Simulation summary

When diffusion of V_Al along the Σ3 (111) symmetric tilt grain boundary with a [1-10] tilt axis in CsCl-type RuAl is calculated with RPBE (remark: not checked against measurements; not relaxed in its magnetic state), the migration barrier in the easiest direction minus the bulk's is -0.51 eV and the migration barrier in the easiest direction minus the bulk's, plus the segregation energy is -1.66 eV.

We ran DFT-PBEsol on diffusion of the Sc self-interstitial along the coincidence interface of Al3Sc(111) with Ti-terminated TiN(111) (matched at 1:4 surface cells, rotated by 0°, TiN strained by -3.4% and -3.4%) (remark: the same calculation in r2SCAN missed its lab check; an idealized interface; a path might leave an antisite behind; may depend on the cell's width; the defect's lowest form includes an antisite, and might come apart) and found that its migration barrier in the easiest direction minus the bulk's is 0.04 eV and its migration barrier in the easiest direction minus the bulk's, plus the segregation energy is -0.42 eV.

When diffusion of the Si self-interstitial along the coincidence interface of Pnma NiSi(010) with two sheets of graphene (matched at 4:21 surface cells, rotated by 12.6°, graphene strained by 2.4% and 1%) is calculated with r2SCAN+rVV10 (remark: the same calculation in r2SCAN missed its lab check; an idealized interface; the defect's lowest form includes an antisite, and might come apart), the migration barrier in the easiest direction minus the bulk's is -0.49 eV and the migration barrier in the easiest direction minus the bulk's, plus the segregation energy is -3.46 eV.

When diffusion of the Al self-interstitial along the coincidence interface of RuAl(110) with Ti-terminated TiN(111) (matched at 13:21 surface cells, rotated by 11.3°, TiN strained by 1.7% and -1.2%) is calculated with RPBE (remark: the same calculation in r2SCAN missed its lab check; an idealized interface; the defect's lowest form includes an antisite, and might come apart; may depend on the cell's width; a path might leave an antisite behind), the migration barrier in the easiest direction minus the bulk's is 0.65 eV and the migration barrier in the easiest direction minus the bulk's, plus the segregation energy is -1.02 eV.

When the aluminum self-interstitial diffusing along the symmetrical Σ3 (112)[1-10] tilt boundary in CsCl-structured NiAl is calculated with DFT-r2SCAN (remark: not checked against measurements; a path might leave an antisite behind; the defect's lowest form includes an antisite, and might come apart), the migration barrier in the easiest direction minus the bulk's is 0.62 eV and the migration barrier in the easiest direction minus the bulk's, plus the segregation energy is -0.77 eV.

We ran DFT-r2SCAN on diffusion of the Co vacancy along the coincidence interface of B20 CoSi(001) with N-terminated TiN(111) (matched at 6:15 surface cells, rotated by 0°, TiN strained by 1.5% and -2.4%) (remark: this method missed its lab check; an idealized interface; the host has moments that may be an artifact; not relaxed in its magnetic state; the saddle's electronic state is unsure; the interface was relaxed in a higher electronic state) and found that its migration barrier in the easiest direction minus the bulk's is -1.34 eV and its migration barrier in the easiest direction minus the bulk's, plus the segregation energy is -2.09 eV.

We ran DFT-PBEsol on diffusion of the Si self-interstitial along the coincidence interface of Si-terminated CoSi2(111) with N-terminated wurtzite AlN(000-1) (matched at 9:13 surface cells, rotated by 13.9°, AlN strained by 0.7% and 0.7%) (remark: the same calculation in r2SCAN missed its lab check; an idealized interface; the defect's lowest form includes an antisite, and might come apart) and found that its migration barrier in the easiest direction minus the bulk's is -1.24 eV and its migration barrier in the easiest direction minus the bulk's, plus the segregation energy is -2.87 eV.

When diffusion of the Al interstitial or interstitialcy along the Σ5 (001) twist grain boundary in diamond-cubic Si (charge +1) is calculated with DFT-HSE06 (remark: not checked against measurements; no finite-size charge correction; not relaxed in its magnetic state), the migration barrier in the easiest direction minus the bulk's is 0.40 eV.

When diffusion of the Ni self-interstitial along the coincidence interface of NiAl(110) with Ru(0001) (matched at 8:15 surface cells, rotated by 30°, Ru strained by -0.2% and -2.2%) is calculated with DFT-PBEsol (remark: the same calculation in r2SCAN missed its lab check; an idealized interface; a path might leave an antisite behind; may depend on the cell's width), the migration barrier in the easiest direction minus the bulk's is 0.91 eV and the migration barrier in the easiest direction minus the bulk's, plus the segregation energy is -1.07 eV.